We ran r2SCAN+rVV10 on Cu2P2Si (Pmmm, orthorhombic) and found that its density of states within about 0.2 eV of the Fermi level is 0.368 states/eV per atom. We ran rev-vdW-DF2 on Pt2InAs (Pmn21) and found that its volume is 18.5 Å³/atom. When tungsten phosphide (P-6m2, hexagonal) is calculated with DFT (PBEsol) (remark: without LO-TO splitting), the highest zone-center phonon is 404 cm-1. When As2O8SiW (Pm, monoclinic) is calculated with DFT (PBE) (remark: doubtful: it includes the strain energy of another functional's geometry), the formation energy is -1.67 eV/atom. When Y3In5N8 (Cmm2) is calculated with DFT (LDA) (remark: doubtful), the hole mass (harmonic mean over directions) is 0.509 m_e. We ran AM05 on NbP (P63/mmc) (started as NiAs type) (remark: doubtful) and found that its mean Fermi velocity is 3.105 10⁵ m/s. When HgZnIn4O8 (F-43m) is calculated with SevenNet-0 (machine-learned potential) (remark: without LO-TO splitting), the highest zone-center phonon is 562 cm-1. When a two-dimensional (2D) nanosheet of HfS3Se3Sn2 is calculated with DFT (PBEsol) (remark: doubtful), the ionization potential is 6.13 eV. When the potassium lanthanum hafnium oxide KLaHf2O6 (Amm2, orthorhombic) is calculated with DFT (r2SCAN), the mean electronic relative permittivity is 4.226 and the long-wavelength refractive index (mean over directions) is 2.056. When Mo2CoAl (F-43m) is calculated with DFT (LDA), the mean Fermi velocity is 2.077 10⁵ m/s. When the Eu-Au-Hg-In compound EuAuHg2In3 (Pmmn, orthorhombic) is calculated with PBE+U, the magnetic moment is 1.02 μB/atom. When the barium strontium zirconium sulfide BaSrZr2S6 (P-6m2, hexagonal) (at 2 GPa) is calculated with DFT (PBE), the volume is 24.3 Å³/atom.